Calculated properties

According to a collision-limit estimate on ωB97M-V//PBE0-D3(BJ) with Lindemann falloff, the gas-phase reaction BH2N(C(CH3)(NCH(CH3)2))(CH(CH3)2) → BH2N(C(CH3)(NCHCH3))(CH(CH3)2) + CH3 (remark: not checked against measurements) has a log10 of an upper bound on the rate constant in s⁻¹ at 300 °C, in 100 Pa of N$_2$ of -10.5.
At the a collision-limit estimate on ωB97M(2)//PBE0-D3(BJ) with Lindemann falloff level, the gas-phase reaction Mo(CO)6 → Mo(CO)5 + CO (remark: not checked against measurements) shows a log10 of an upper bound on the rate constant in s⁻¹ at 300 °C, in 100 Pa of N$_2$ of 3.5.
According to a collision-limit estimate on r2SCAN-D4//PBE0-D3(BJ) with Lindemann falloff, the gas-phase reaction CH3F → CH2F + H (remark: not checked against measurements) has a log10 of an upper bound on the rate constant in s⁻¹ at 300 °C, in 100 Pa of N$_2$ of -23.3.
At the a collision-limit estimate on r2SCAN-D4//PBE0-D3(BJ) with Lindemann falloff level, the gas-phase reaction AlH2(dmap) → AlH2(CH3NCH2CH(CH3)O) + CH3 (dmap: 1-dimethylamino-2-propoxide) (remark: not checked against measurements) shows a log10 of an upper bound on the rate constant in s⁻¹ at 300 °C, in 100 Pa of N$_2$ of -5.7.
According to a collision-limit estimate on r2SCAN-D4//PBE0-D3(BJ) with Lindemann falloff, the gas-phase reaction Hhfac → hfac + H (Hhfac: hexafluoroacetylacetone (enol), hfac: hexafluoroacetylacetonate) (remark: not checked against measurements) has a log10 of an upper bound on the rate constant in s⁻¹ at 300 °C, in 100 Pa of N$_2$ of -19.8.
According to a collision-limit estimate on r2SCAN-D4//PBE0-D3(BJ) with Lindemann falloff, the gas-phase reaction SiCl3N(C(CH3)(NCH(CH3)2))(CH(CH3)2) → SiCl3N(C(CH3)(NCH(CH3)2))(CHCH3) + CH3 (remark: not checked against measurements) has a log10 of an upper bound on the rate constant in s⁻¹ at 300 °C, in 100 Pa of N$_2$ of -5.4.
According to a collision-limit estimate on ωB97M(2)//PBE0-D3(BJ) with Lindemann falloff, the gas-phase reaction WOI3 → WI3 + O (remark: not checked against measurements) has a log10 of an upper bound on the rate constant in s⁻¹ at 300 °C, in 100 Pa of N$_2$ of -47.6.
At the a collision-limit estimate on r2SCAN-D4//PBE0-D3(BJ) with Lindemann falloff level, the gas-phase reaction Ir(acac)3 → Ir(acac)2 + acac (acac: acetylacetonate) (remark: not checked against measurements) shows a log10 of an upper bound on the rate constant in s⁻¹ at 300 °C, in 100 Pa of N$_2$ of -6.4.
At the a collision-limit estimate on r2SCAN-D4//PBE0-D3(BJ) with Lindemann falloff level, the gas-phase reaction Al(N(CH3)2)F2 → Al(N(CH3)2)F + F (remark: not checked against measurements) shows a log10 of an upper bound on the rate constant in s⁻¹ at 300 °C, in 100 Pa of N$_2$ of -40.7.
According to a collision-limit estimate on ωB97M(2)//PBE0-D3(BJ) with Lindemann falloff, the gas-phase reaction Al(EtCp)Cl2 → Al(EtCp)Cl + Cl (remark: not checked against measurements) has a log10 of an upper bound on the rate constant in s⁻¹ at 300 °C, in 100 Pa of N$_2$ of -26.0.
According to a collision-limit estimate on CCSD(T)//PBE0-D3(BJ) with Lindemann falloff, the gas-phase reaction SiH(CH3)3 → SiH(CH3)2 + CH3 (remark: not checked against measurements) has a log10 of an upper bound on the rate constant in s⁻¹ at 300 °C, in 100 Pa of N$_2$ of -15.6.
According to a collision-limit estimate on ωB97M(2)//PBE0-D3(BJ) with Lindemann falloff, the gas-phase reaction Cu(dmap)2 → Cu(dmap) + dmap (dmap: 1-dimethylamino-2-propoxide) (remark: not checked against measurements) has a log10 of an upper bound on the rate constant in s⁻¹ at 300 °C, in 100 Pa of N$_2$ of -10.2.
At the a collision-limit estimate on ωB97M-V//PBE0-D3(BJ) with Lindemann falloff level, the gas-phase reaction Rh(cod)Cp → RhCp + cod (cod: 1,5-cyclooctadiene) (remark: not checked against measurements; unsure, as CCSD(T) disagrees; the products need a change of spin) shows a log10 of an upper bound on the rate constant in s⁻¹ at 300 °C, in 100 Pa of N$_2$ of -9.9.
According to a collision-limit estimate on ωB97M(2)//PBE0-D3(BJ) with Lindemann falloff, the gas-phase reaction SiClF3 → SiF3 + Cl (remark: not checked against measurements) has a log10 of an upper bound on the rate constant in s⁻¹ at 300 °C, in 100 Pa of N$_2$ of -28.1.
According to a collision-limit estimate on PBE0-D3(BJ) with Lindemann falloff, the gas-phase reaction cyclo[C(CCH)CHCHCHCHCH] → cyclo[C(CCH)CHCHCCHCH] + H (remark: not checked against measurements) has a log10 of an upper bound on the rate constant in s⁻¹ at 300 °C, in 100 Pa of N$_2$ of -24.9.
At the a collision-limit estimate on r2SCAN-D4//PBE0-D3(BJ) with Lindemann falloff level, the gas-phase reaction SiHBr3 → SiHBr2 + Br (remark: not checked against measurements) shows a log10 of an upper bound on the rate constant in s⁻¹ at 300 °C, in 100 Pa of N$_2$ of -17.8.
At the a collision-limit estimate on CCSD(T)//PBE0-D3(BJ) with Lindemann falloff level, the gas-phase reaction CF2CCHC(CF2)OH → CF2CCC(CF2)OH + H (remark: not checked against measurements) shows a log10 of an upper bound on the rate constant in s⁻¹ at 300 °C, in 100 Pa of N$_2$ of -17.2.
According to a collision-limit estimate on ωB97M(2)//PBE0-D3(BJ) with Lindemann falloff, the gas-phase reaction WO2Br → WOBr + O (remark: not checked against measurements) has a log10 of an upper bound on the rate constant in s⁻¹ at 300 °C, in 100 Pa of N$_2$ of -48.6.
According to a collision-limit estimate on ωB97M(2)//PBE0-D3(BJ) with Lindemann falloff, the gas-phase reaction CH2CCO → CH2C + CO (remark: not checked against measurements) has a log10 of an upper bound on the rate constant in s⁻¹ at 300 °C, in 100 Pa of N$_2$ of -2.2.
At the a collision-limit estimate on ωB97M(2)//PBE0-D3(BJ) with Lindemann falloff level, the gas-phase reaction cyclo[CH(SiH3)CHCHCHCH] → cyclo[C(SiH3)CHCHCHCH] + H (remark: not checked against measurements) shows a log10 of an upper bound on the rate constant in s⁻¹ at 300 °C, in 100 Pa of N$_2$ of -14.8.
According to transition-state theory on CCSD(T)//PBE0-D3(BJ) with Lindemann falloff, the gas-phase reaction Al(EtCp)Cl2 → AlHCl2 + cyclo[C(CHCH3)CHCHCHCH] (remark: the same calculation in ωB97M-V missed its lab check on main-group rates; a bond opens before this saddle, over an unknown barrier) has a log10 of an upper bound on the rate constant in s⁻¹ at 300 °C, in 100 Pa of N$_2$ of -4.5.
According to a collision-limit estimate on CCSD(T)//PBE0-D3(BJ) with Lindemann falloff, the gas-phase reaction SiH2I2 → SiH2I + I (remark: not checked against measurements) has a log10 of an upper bound on the rate constant in s⁻¹ at 300 °C, in 100 Pa of N$_2$ of -12.9.
According to a collision-limit estimate on ωB97M-V//PBE0-D3(BJ) with Lindemann falloff, the gas-phase reaction CH2CHCHCH2 → CH2CHCHCH + H (remark: not checked against measurements) has a log10 of an upper bound on the rate constant in s⁻¹ at 300 °C, in 100 Pa of N$_2$ of -25.4.
According to a collision-limit estimate on ωB97M-V//PBE0-D3(BJ) with Lindemann falloff, the gas-phase reaction Hf(CH3O)(MeCp)2(CH3) → Hf(CH3O)(MeCp)2 + CH3 (remark: not checked against measurements) has a log10 of an upper bound on the rate constant in s⁻¹ at 300 °C, in 100 Pa of N$_2$ of -6.8.